First-principles data

Crystal	Symmetry	Case	Functional	Calculated largest spacing between adjacent energy levels near the Fermi level [eV]	Calculated E_gap (HOMO-LUMO) [eV]	Total spin moment per cell [μB]	Highest spin magnetic moment among all atomic sites [μB]
triclinic Zn7CdS6Se2	P1	neutral Zn-site vacancy (site 5 of 7), cell size N_atoms = 32	HSE06	1.858	0.188	2	0.367